Calculated properties

chalcopyrite cadmium tin phosphide, (110)-oriented surface | r2SCAN meta-GGA | ionization potential: 5.5 eV
SnSi3 (P-4m2), (110) surface | r2SCAN meta-GGA | ionization potential: 4.8 eV